Computed values

Ga2MoO6 (P4_2/mnm) by r2SCAN+U → shear modulus 105 GPa, Young's modulus 272 GPa
GdBeAlO4 (Pnma) by DFT-r2SCAN → shear modulus 74 GPa, Young's modulus 195 GPa